{"formula": "Ge(100)-p(2×2) (clean, buckled dimers)", "case": "surface Ge atom (bonded to 3 Ge, and to O of the adsorbate; 0.7 Å below the adsorbate-free surface's top heavy atom) beside intact adsorbed acetic acid, adsorbate coverage of 0.78 per nm²", "xc": "PBEsol ΔSCF on r²SCAN+rVV10 geometries", "remark": "a 3p hole stands in for the 3d one", "Ge 3d5/2 XPS binding energy referred to the vacuum level of the surface before adsorption and calibrated to a single measured peak [eV]": 34.29, "XPS chemical shift of Ge 3d5/2 from the substrate component [eV]": 0.47}